Crystal; System; Functional; Remark; Vertical level above valence band of amorphous Al2O3 (charge 0 to -1) [eV]; Relaxation energy after the vertical transition (charge 0 to -1) [eV]; Vertical level above valence band of amorphous Al2O3 (charge -1 to 0) [eV]; Relaxation energy after the vertical transition (charge -1 to 0) [eV]; Mass-weighted displacement ΔQ between the charge states (0/-1) [amu^½ Å]
interstitial H near the a-Al2O3/a-SiO2 interface; within amorphous SiO2, 0.3 Å off interface 2, attached to 1 O in charge state q = +1, to 1 Al in charge state q = -1; HSE06; "one site in one model; a metastable level; the H stays a proton, with its electrons on the stack's own atoms; this method missed its lab check; includes rebonding"; 5.88; 3.28; 0.10; 2.50; 12.6